DFT results

HSE06 on r²SCAN geometries run on a-InGaZnO4 model prepared by cooling at 270 K/ps, O atom (bonded to 1 In, 1 Ga and 1 Zn; 2.83 Å from the defect) at an O vacancy (charge +2; the missing O was bonded to 2 In and 1 Zn; nearest metals Zn at 2.0 Å, In at 2.5 Å, In at 2.6 Å, Zn at 2.8 Å and Zn at 3.0 Å) (remark: such values missed their lab check; a learned potential made the glass; includes a lasting rearrangement of the glass) finished: C_Q(¹⁷O) = 6.05 MHz